At the r2SCAN+U level, copper niobium oxide (CuNbO₃) [P1̄] shows a total magnetic moment per atom of 0.00 μB per atom.
At the r2SCAN level, MAB phase Mn₂AlB₂ shows a total magnetic moment per atom of 0.00 μB per atom.